Calculated properties

We ran DD-PBE0 on HSE06 geometries on a complex of Co in an interstitial position and a substitutional C dopant (Co_i–C_Si) in Si (silicon) (charge 0, spin 1/2, about C2v symmetry, nucleus: Si with 4 Si at 2.35 to 2.40 Å and 1 Co at 2.50 Å, 2.5 Å from the atom with the most spin) and found that its net spin on the atom (in its Voronoi cell) is -0.018 electrons.